Simulation summary

LAK on r2SCAN geometries run on amorphous 1:3:6 indium-gallium-zinc oxide, O atom (bonded to 2 Ga and 1 Zn; 2.44 Å from the defect) at interstitial H (charge -1; as H on metal; nearest metals Ga at 1.7 Å, Zn at 1.8 Å, Ga at 2.2 Å, Ga at 2.6 Å and In at 3.5 Å) (remark: such values missed their lab check; a learned potential made the glass; usually not the lowest form at this charge; the sign means little, as η is near 1) finished: ¹⁷O C_Q = 4.06 MHz
RPBE-D3//r2SCAN+rVV10 run on GaEt3 adsorbed on α-cristobalite SiO2(101) with 4.9 Si-CH3 per nm², molecular adsorption, coverage 0.61 nm⁻² (remark: not checked against measurements) finished: adsorbate binding energy E_b (more negative = stronger binding) = -0.58 eV
r2SCAN+rVV10 run on a-HfO2 surface, F surface density 6.7 nm⁻², reaction Hf* + 4 F* + 2 NH3(g) → Hf vacancy + HfF4(NH3)2(g) at a top Hf atom (originally bonded to 5 F and 1 O), 1.19 nm² supercell (remark: not checked against measurements; one patch of a glass that a learned potential made; the surface is metastable, as it has a lower form) finished: overall reaction energy, normalised to the number of atoms removed = 2.27 eV
r2SCAN+rVV10 run on Al-substituted polar orthorhombic ZrO2 with Al on 6.25% of cation sites and 1.56% of the O sites vacant to compensate it, Zr30Al2O63 SQS supercell, one configuration, matched to the polar phase's (001) plane at +1% biaxial strain, own lowest-energy orientation finished: CN_eff(Al) = 4.9, d_mean(Al), bond length = 1.894 Å, CN_eff(Zr) = 6.4, d_mean(Zr), bond length = 2.139 Å, CN_eff(O) = 3.2, d_mean(O), bond length = 2.120 Å
r2SCAN-D4//ωB97X-D3(BJ) run on gaseous SiF(NH3)⁻, triplet, in loosely held pieces, anion of: amminefluorosilicon (remark: the singlet is spin-contaminated, so the true gap is probably about twice this) finished: electronic energy of the singlet state with respect to the triplet state = 0.18 eV
r2SCAN molecular dynamics run on Si0.5Ge0.5(100)-(2×1), with one H on each dimer atom, then modified (added HF: 0.8 per nm²), recoil ejection of F from the surface, kick along the outward normal to the F atom, which has 1 F-Si bond to the surface and lies 0.76 Å below the highest atom, 1.22 nm² cell at 0 K, one trajectory after a recoil of 8.212 eV finished: ΔE_pot(t = 64.56 fs) = 6.17 eV, ΔE_pot(t = 81.06 fs) = 6.25 eV
HISS run on near-interfacial V_O defect with one S atom added, a-SiO2 on a-InGaZnO4, model #2, 1.2 angstroms inside the InGaZnO4 (amorphous) from interface 1 (remark: one site in one model; a metastable level in HSE06; the glass itself may hold the carrier; its depth differs with its charge; the same calculation in HSE06 missed its lab check) finished: thermodynamic transition level ε(+2/+1) relative to the valence band maximum of amorphous InGaZnO4 = 2.89 eV
HSE06 on r2SCAN geometries run on amorphous In-Zn-O with In:Zn = 1:3, O atom (bonded to 2 In and 2 Zn at 1.97 to 2.25 Å), defect-free quenched configuration #2 (remark: such values missed their lab check; a learned potential made the glass) finished: ¹⁷O C_Q = 2.04 MHz
r2SCAN + T-matrix and Boltzmann transport run on 4H-SiC [P63mc], Co on Si's site, 4H polytype, hexagonal (h) Si site, charge +1, no free-carrier scattering, 1e20 defects/cm³, averaged over directions (remark: this method missed its lab check on dopants that give free carriers) finished: lattice thermal conductivity κ_L at 300 K in the mass-only approximation for defect scattering = 270 W/m·K
transition-state theory on r2SCAN+rVV10 run on bare rutile TiO2(110), etch step CF4(g) → CF3 (on 1 O and 1 Ti) + F (on 1 Ti) (CF4 breaking its C-F bond), 1.15 nm² cell (remark: not checked against measurements; sensitive to the slab's thickness) finished: log10 of the rate in s⁻¹ at which a free site reacts over the barrier with the gas at 1 Torr, 25 °C = -31.2, log10 of the rate in s⁻¹ at which a free site reacts over the barrier with the gas at 1 Torr, 250 °C = -16.8, log10 of the rate in s⁻¹ at which a free site reacts over the barrier with the gas at 1 Torr, 600 °C = -8.9, log10 of the rate constant (s⁻¹) from the adsorbed state at 25 °C = -27.5, log10 of the rate constant (s⁻¹) from the adsorbed state at 250 °C = -10.3, log10 of the rate constant (s⁻¹) from the adsorbed state at 600 °C = -1.2
ωB97X-D3(BJ) run on gaseous NbEtCl4⁺, doublet, cation of: tetrachloro(ethyl)niobium finished: energy of zero-point vibrations = 1.888 eV
optB88-vdW//r2SCAN+rVV10 run on bare copper(111), reaction RuO4 → RuO3* + O* at a full inhibitor layer of butylphosphonic acid (bound by BuPO3H2 → PC4H10O3* + ½ H2; 5.4 per nm²), surface cell area 1.48 nm² (remark: not checked against measurements; a higher saddle may lie on the way; from a constrained structure, not a true saddle; the adsorbed precursor is ionized, so this holds only at about one per cell; the inhibitors move aside, over an unknown barrier) finished: activation energy E_a referenced to the adsorbed state = 2.52 eV